Simulation summary

1. BiInCsH (space group No. 156), (11-20) slab, 7.1 Å thick: GGA-PBEsol valence band maximum below the vacuum level 3.6 eV
2. Cr<sub>2</sub>NiS<sub>4</sub> (space group No. 141), cadmium incorporated on the nickel sublattice, 1 of 4 replaced: GGA-PBEsol (remark: doubtful) a 6.837 angstrom, c 9.689 angstrom, mean dopant-site bond length (CN = 4) 2.415 angstrom, relative change in mean atomic volume 4.252 %
3. Sn<sub>3</sub>AuBa (space group No. 107), (100) slab, 10.0 Å thick: LDA (remark: doubtful) electronic DOS in a window of about ±0.2 eV centered on the Fermi energy 0.299 states/eV per atom
4. cubic elpasolite InKCs<sub>2</sub>Cl<sub>6</sub>, (110) slab, 11.5 Å thick: GGA-PBEsol surface formation energy 0.2 J m-2